Calculated properties

PET-OMat-S (machine-learned potential) gives Cu₂In₂Mg₂Pb in No. 12 (remark: doubtful: the cell and its end members may not have kept one structure) an energy of mixing from Mg3Cu2In2 and Pb3Cu2In2 in the Cmmm structure of -14.98 meV/atom.

r²SCAN gives Cu₄In₄Mg₃Pb₃ in No. 12 (remark: doubtful: it includes the strain energy of another functional's geometry) an energy of mixing from Mg3Cu2In2 and Pb3Cu2In2 in the Cmmm structure of -15.78 meV/atom.